Simulation summary

## the reaction Ni(CH3N(CH3)CH2C(CH3)O)* → Ni* + CH3N(CH3)CH2C(CH3)O* on Ni/Si-terminated NiSi(111)
r2SCAN+rVV10//rev-vdW-DF2 results
remark: this method puts whole depositions too far uphill
ΔE_r (each adsorbed species calculated separately): -0.46 eV

## adsorption complex of cyclo[CH(SiCl₃)CHCHCHCH] on the (011) plane of MnP-type RhSi terminated by Si atoms (b the shortest axis, c the longest)
detailed balance with unit sticking on optB88-vdW//rev-vdW-DF2 results
remark: the same calculation in rev-vdW-DF2 missed its lab check on binding energies
log10 k_des(200 °C) in s⁻¹: 1.3
log10 k_des(300 °C) in s⁻¹: 4.4
log10 k_des(400 °C) in s⁻¹: 6.6

## wurtzite AlN with Er on 50% of the cation sites, stress-free, one quasi-random Al24Er24N48 cell
HSE06 results
low-frequency dielectric constant for E ⊥ c, clamped cell: 10.50
static dielectric constant parallel to c at constant strain, ε_∥^S: 14.90

## TiAlN2 (I41/amd), interstitial H, under 1 bar of H2, if no compound forms
PBEsol on rescaled r2SCAN geometries results
remark: not checked against measurements
log10 of the hydrogen solubility (atoms per host atom) at 100 °C: -35.9
log10 of the hydrogen solubility (atoms per host atom) at 400 °C: -21.4
log10 of the hydrogen solubility (atoms per host atom) at 800 °C: -14.6